At the LAK on r²SCAN geometries level, an O atom (bonded to 1 In and 2 Ga; 2.89 Å from the defect) at an O vacancy (charge +2; the missing O was bonded to 3 In and 1 Ga; nearest metals In at 2.2 Å, Ga at 2.2 Å, In at 2.4 Å, In at 2.9 Å and Zn at 3.5 Å) in a-InGaZnO₄ (remark: such values missed their lab check; a learned potential made the glass) shows a C_Q(¹⁷O) of 6.21 MHz.